1. Cu2Th2O7 [Fd-3m], double counting: following, kelvin: 600: r2SCAN+DMFT at 600 K magnetic ions' share of the states at the poorer edge of the gap by DMFT, taken as 0 if there is no gap or a wide band sets it 0.00 %
2. TiPdAuIn [F-43m], double counting: fixed, bands: r2scan, kelvin: 600: r2SCAN+DMFT at 600 K with a fixed double counting magnetic ions' share of the states at the poorer edge of the gap by DMFT, taken as 0 if there is no gap or a wide band sets it 0.00 %